Crystal & Symmetry & Method & Remark & Result \\
\hline
Ba3Fe2TeO9 & P6_3mc, hexagonal & r2SCAN+U & without scattering by spins & lattice thermal conductivity along the a axis at 300 K from the Boltzmann transport equation with r2SCAN+U 2.61 W/(m·K); lattice thermal conductivity along the b axis at 300 K (BTE, r2SCAN+U) 2.61 W/(m·K); r²SCAN+U Boltzmann transport lattice thermal conductivity κ_lat along [001] at 300 K 2.59 W/(m·K); r2SCAN+U Boltzmann-transport lattice thermal conductivity κl along the highest-κ direction at 300 K 2.61 W/(m·K); directionally averaged isotopically pure lattice thermal conductivity κ_lat at 300 K from the Boltzmann transport equation with r²SCAN+U 2.62 W/(m·K) \\
Cd2V2O7 & C2/m & Boltzmann equation in r2SCAN & - & wave-like tunneling fraction of the lattice thermal conductivity at 300 K from the Boltzmann transport equation with r2SCAN 16.91 %; highest-to-lowest directional ratio of lattice thermal conductivity κl at 300 K obtained by solving the BTE with r2SCAN force constants 1.33; lattice thermal conductivity along the least conductive direction at 300 K (BTE, r2SCAN) 2.16 W/(m·K); average phonon broadening relative to mode frequency at 300 K from the BTE with the r2SCAN functional 5.13 %; r²SCAN-calculated mean κph at 300 K 2.53 W/(m·K) \\
AlTa3N4 & Pm-3m, cubic & DFT (r2SCAN) & - & spectral width of the hyperbolic region 0.00 eV; C*ab 4; CIE 1976 lightness (L*) 97; a* (redness/greenness) -1; b* 4; minimum plasma frequency over polarization directions 8.96 eV \\
Sr3As4 & Fdd2, orthorhombic & DFT (r2SCAN) & - & mass per unit volume 4.64 g/cc; decomposition energy ΔEd (compound minus competing phases) -13 meV per atom; cohesive energy per atom 3.56 eV/atom \\